Computed values

With ωB97M-V/SMD//B3LYP-D4, we obtain for the transition state in the aqueous cleavage of the Hf-N bond of HfF3-NHHf(OH)3 (a cluster model of the oxidised surface of a nitride of Hf) by acid hydrolysis with H3O⁺ (3 further explicit waters, etchant at 1 mol/L, hydrolysis; at this point: Hf-N breaks) a Hf–N(leaving group) Wiberg bond index of 0.05, a charge of the central Hf in Knizia's intrinsic atomic orbital scheme of 1.97 e and a leaving-nitrogen IAO charge of -0.96 e.